First-principles data

The V_Se× defect (site 2 of 3) in Sb6S2Se3Te4 (No. 1) (relative to the pure elements, supercell of 30 atoms) was studied in rev-vdW-DF2, where its defect formation energy equals 1.38 eV.